Simulation summary

We ran GGA-PBEsol on rock-salt LaN [Fm-3m] and found that its longitudinal speed of sound in a polycrystal is 5.619 km/s, its transverse speed of sound in a polycrystal is 3.140 km/s and its elastic Debye temperature is 396.5 K. In experiments on it, the Debye temperature is 300 K (B1, calorimetric, computed per mole of metal atoms only, low-temperature specific heat). We ran SevenNet-0 (machine-learned potential) on Ag2MgSiS4 [I-4] (remark: without LO-TO splitting) and found that its top optical phonon is 437 cm⁻¹. We ran r²SCAN on WVC2 [Pmm2] (+3.6% shear strain between [001] and [100]) and found that its density of states within about 0.2 eV of the Fermi level is 0.723 states/eV per atom, its mean Fermi velocity is 2.938 10⁵ m/s, its energy relative to the unstrained cell is 6.826 meV/atom and its shear stress is 6.138 GPa. When NiPd5Te6 [P-3m1] (-2.25% strain along the [0001] axis, no transverse cell relaxation) is calculated with GGA-PBE, the calculated band gap is 0.0 eV. We ran GGA-PBE on WO3 (tungsten(VI) oxide) [Cmcm] (uniaxial strain ε = +1.2% along [001]) and found that its mean electron mass is 0.35 electron masses. In the lab, unstrained WO3 (P21/c) shows an electron mass of 0.9 m_e (298 K, approximate value). When Hg3S2Se [P-3m1] is calculated with GGA-PBEsol, the lowest optical phonon at the zone centre (negative if imaginary) is -102.4 cm⁻¹. We ran SevenNet-l3i5 (machine-learned potential) on Ta2GeC [P3m1] (remark: without LO-TO splitting) and found that its top optical phonon is 704 cm⁻¹. We ran PET-OMat-S (machine-learned potential) on Sn2Cu3Ag3 [Pm] (remark: without LO-TO splitting) and found that its top optical phonon is 175 cm⁻¹. When TaNb2C3 [I4/mmm] is calculated with r²SCAN, the volume is 11 Å³ per atom. When Sn4S2TeSe [Pm] is calculated with PET-OMAD-S (machine-learned potential), the volume is 26 Å³ per atom. When L12 Au3Ag is calculated with WC, the energy of formation is 0.0 eV per atom. When CuNi2 [Fm-3m] (at 20 GPa) is calculated with GGA-PBEsol, the density of states within about 0.2 eV of the Fermi level is 1.553 states/eV per atom, the mean Fermi velocity is 1.385 10⁵ m/s, the spin polarisation near the Fermi level is -82.16 % and the largest spin moment on one atom is 0.474 μB. We ran GGA-PBE on ZnSnO3 (zinc metastannate) [R3c] ((0001) biaxial strain, ε = +3%) and found that its mean electron mass is 0.15 electron masses. When TiSnPb2O6 [Pmm2] is calculated with revPBE (remark: doubtful: it includes the strain energy of another functional's geometry), the energy of formation is -1.7 eV per atom. We ran GGA-PBEsol on GaSrGeH [P3m1] ((10-10) biaxial strain, ε = +1%) (remark: without LO-TO splitting) and found that its top optical phonon is 1084 cm⁻¹. When TiYO3 [R-3c] is calculated with GGA-PBEsol, the energy of formation is -3.3 eV per atom.